O3 adsorbed on GaN(0001), with three Cl for every four top Ga atoms, coverage 0.95 per nm², reacted: 2 of its O on 1 Ga, Cl came loose from the slab, and in the surface 4 Ga-Cl bonds opened and 2 Ga-Cl bonds formed by rev-vdW-DF2//r²SCAN+rVV10 (remark: not checked against measurements; the slab has an unscreened polarization field; other products may be lower) => energy of reactive adsorption from the gas phase, negative for exothermic adsorption -0.27 eV
Zr(NEtMe)4 adsorbed on hydroxylated bixbyite In2O3(111), with 3.4 bridging OH per nm², coverage 0.56 per nm², reacted: ZrC12H33N4 (with H from the surface, on O) by ωB97M-V//r²SCAN+rVV10 (remark: not checked against measurements; other products may be lower) => energy of reactive adsorption from the gas phase, negative for exothermic adsorption -2.24 eV